DFT results

Within DFT-PBEsol, H solute at the 52.2° asymmetric (3 -4 0)/(2 -11 10) boundary, Σ75, in FCC Cu (lowest-energy structure located, 8.34 solutes per nm²) (remark: not checked against measurements; a lower structure may exist) is found to have a mean segregation energy per solute atom from the most favorable site in bulk Cu, negative if bound of -0.21 eV.